Calculated properties

Task: estimate the SCAN+rVV10 result for V₂Nb₃C₂N₃ in P3m1, no. 156.
Answer: electronic density of states near the Fermi level (within about 0.4 eV) 0.507 states/eV per atom

Task: estimate the r2SCAN result for a neutral missing Rh atom (13-fold site) in Rh₃Hf₂Y in P4/mmm, no. 123 (calculated in a cell of 24 atoms).
Answer: electronic density of states near the Fermi level (within about 0.4 eV) 0.681 states/eV per atom

Task: estimate the LDA result for a Nb atom occupying a W lattice site in Mo₃WTa in I4mm, no. 107 (substitution level 1/5).
Answer: electronic density of states near the Fermi level (within about 0.4 eV) 0.456 states/eV per atom

Q: What does r2SCAN+D3(BJ)-ATM give for In₂AuPt₂La₃Mg in Amm2, no. 38?
A: The electronic density of states near the Fermi level (within about 0.4 eV) is 0.609 states/eV per atom.

Task: estimate the r2SCAN result for a neutral Sb-on-N antisite in Ga4NP2Sb in P3m1 (32-atom cell).
Answer: electronic density of states near the Fermi level (within about 0.4 eV) 0.121 states/eV per atom

Task: estimate the optB88-vdW result for ordered Hf₀.₅Zr₀.₅InN₂ in Imma, no. 74.
Answer: electronic density of states near the Fermi level (within about 0.4 eV) 0.192 states/eV per atom

Q: What does r2SCAN give for Pt substituting for Rh in C15 LuRh2 in Fd-3m (1 in 16)?
A: The electronic density of states near the Fermi level (within about 0.4 eV) is 0.678 states/eV per atom.

Q: What does SOGGA11 give for Ga substituting for W in hP12-WB2 in P63/mmc (1 in 16)?
A: The electronic density of states near the Fermi level (within about 0.4 eV) is 0.276 states/eV per atom.

Task: estimate the r2SCAN result for AlAu₅Mg in P4/mmm, no. 123.
Answer: electronic density of states near the Fermi level (within about 0.4 eV) 0.270 states/eV per atom

Q: What does r2SCAN+SOC give for Al substituting for Sn in Au2Cu2Sn in P4/mbm (1 in 6)?
A: The electronic density of states near the Fermi level (within about 0.4 eV) is 0.270 states/eV per atom.

Task: estimate the MS0 result for a neutral Al vacancy (next to 6 Al, 4 Ni and 4 Pt) in RuPtNi2Al4 in P4mm (32-atom cell).
Answer: electronic density of states near the Fermi level (within about 0.4 eV) 0.354 states/eV per atom

Task: estimate the PBEsol result for a neutral native La interstitial in Pt₄La₃Ge₄ in Immm, no. 71 (calculated in a cell of 33 atoms).
Answer: electronic density of states near the Fermi level (within about 0.4 eV) 0.602 states/eV per atom

Q: What does HSE06 give for a S atom occupying a B lattice site in Mg₂B in C2/m, no. 12 (substitution level 1/18)?
A: The electronic density of states near the Fermi level (within about 0.4 eV) is 0.256 states/eV per atom.

Q: What does LDA give for a neutral Pt vacancy (next to 6 Se) in Nb2Pt3S8Se2 in P-3m1 (45-atom cell) (remark: doubtful: the cells may differ in a second way, such as a distortion that only some of them made, so their differences needn't come from the stated change)?
A: The electronic density of states near the Fermi level (within about 0.4 eV) is 0.391 states/eV per atom.

Q: What does r2SCAN give for Ag5Pb2O6 in P-31m?
A: The electronic density of states near the Fermi level (within about 0.4 eV) is 0.101 states/eV per atom.

Task: estimate the OFR2 result for Ga₂PdPtTi₂ in P-6m2, no. 187.
Answer: electronic density of states near the Fermi level (within about 0.4 eV) 0.668 states/eV per atom